DFT results

MgZn2CdO4 (Pmmm, No. 47) by RPA@r²SCAN (remark: doubtful: it includes the strain energy of another functional's geometry) -> energy of mixing ΔE_mix (reference states: MgCd3O4 and MgZn3O4, both in space group Pmmm) 36.37 meV atom⁻¹